First-principles data

Crystal	Symmetry	Theory	Result
ordered MgAs₀.₅P₃.₅	P1, no. 1	hybrid DFT (HSE06)	ρ_calc 2.814 g/cm³; mean nearest-neighbour distance 2.278 Å; a-axis lattice constant 5.136 Å; unit-cell edge length b 5.202 Å; c 7.601 Å; average bond length from P to its 2 closest atoms 2.192 Å
CaMg2Te3	Immm	TASK	calculated smallest direct gap 3.616 eV
LaMo2Si2C	P4/mmm	hybrid DFT (HSE06)	N(E) within ~0.2 eV of E_F 0.343 states/eV per atom; arithmetic mean of the Voigt and Reuss shear moduli 116.8 GPa; E_Hill 289.1 GPa; elastic stiffness c11 416.5 GPa; elastic stiffness c12 101.5 GPa; elastic stiffness c13 80.62 GPa
1T-ZrTe₂	P3̄m1, no. 164	MS0	N(E) within ~0.2 eV of E_F 0.251 states/eV per atom; average v_F 4.212 10⁵ m/s